Compound; Method; Remark; Result
rhombohedral Al2O3(01-12)/ZnSiO3(110) junction; r2SCAN+rVV10; -; "work of separation (WoS) 1.55 J/m²; minimum distance across the interface d_min 1.84 Å; interfacial dipole shift 0.0637 eV"
double-layer VF4; r2SCAN+rVV10; -; "reversible work of separation per unit interface area 0.246 J/m²; k_s 38.2 GPa/nm; interlayer distance between facing atomic planes 1.41 Å"
FeCo(110)/Na2Te(110) junction; r2SCAN+rVV10; this method failed a lab check: work of separation; work of separation (WoS) 1.12 J/m²
Be(10-10)/cubic ZnS(110) junction; r2SCAN+rVV10; this method failed a lab check: work of separation; work of separation (WoS) 0.926 J/m²
CsCl(110)/Pb2ZrTiO6(100) [perovskite (110)] junction, coincidence cell 2; r2SCAN+rVV10; -; "work of separation (WoS) 0.548 J/m²; minimum distance across the interface d_min 2.77 Å"
SiC(110) (F-43m)/polar orthorhombic ZrO2(110) junction; r2SCAN+rVV10; -; "work of separation (WoS) 2.59 J/m²; minimum distance across the interface d_min 1.67 Å; interfacial dipole shift 1.95 eV"
Hf3AlN(001)/hexagonal GaN(0001)B junction, coincidence cell 4; r2SCAN+rVV10; this method failed a lab check: work of separation; work of separation (WoS) 4.00 J/m²
SrF2(111)/LaSeF(0001) junction; r2SCAN+rVV10; -; "work of separation (WoS) 0.658 J/m²; minimum distance across the interface d_min 2.41 Å; interfacial dipole shift -0.688 eV"
KTaO3(110)/Sr2Nb2O7(010) junction; r2SCAN+rVV10; -; "work of separation (WoS) 0.953 J/m²; minimum distance across the interface d_min 2.43 Å; interfacial dipole shift -0.131 eV"
hexagonal Co(10-10)/Mg2SiO4(100) junction; r2SCAN+rVV10; this method failed a lab check: work of separation; work of separation (WoS) 1.13 J/m²
LuS(100)/AlGaN2(010) [wurtzite (10-10)] junction, coincidence cell 4; r2SCAN+rVV10; this method failed a lab check: work of separation; work of separation (WoS) 1.85 J/m²
Rb2PbCl6(100)/Cs2SnCl6(100) junction, coincidence cell 3; r2SCAN+rVV10; -; "work of separation (WoS) 0.547 J/m²; minimum distance across the interface d_min 3.59 Å; interfacial dipole shift 0.379 eV"
GeSe(100)/GeAsSe(001) junction; r2SCAN+rVV10; -; "work of separation (WoS) 0.305 J/m²; minimum distance across the interface d_min 3.46 Å; interfacial dipole shift 0.00621 eV"
Im-3m W(110) on P63/mmc Os(10-10); r2SCAN+rVV10; -; "work of separation (WoS) 6.37 J/m²; minimum distance across the interface d_min 2.42 Å; ΔΦ (W relative to Os) -0.0919 eV"
CdBr2(0001) [4H polytype]/MnTe(10-10) junction; r2SCAN+rVV10; -; "work of separation (WoS) 0.177 J/m²; minimum distance across the interface d_min 4.11 Å; interfacial dipole shift -0.0207 eV"
LiI(110)/CuInS2(101) junction; r2SCAN+rVV10; -; "work of separation (WoS) 0.594 J/m²; minimum distance across the interface d_min 2.35 Å; interfacial dipole shift -1.01 eV"